DFT results

GGA-PBEsol run on FePt3V2, (010) slab, film thickness ca. 11 Å, Miller indices {110} in the underlying tetragonal lattice, Co substitution at the outermost Pt positions (remark: doubtful) finished: average distance from each atom to its closest neighbor = 2.510 Å, geometric thickness (center to center of the outermost atoms) = 9.078 Å, minimum distance d_min from a substitution site to any atom in the rest of the slab = 2.414 Å
TM run on triclinic C5Hf3NSc2Y (space group P1) finished: N(E) within ~0.4 eV of EF = 0.390 states/eV per atom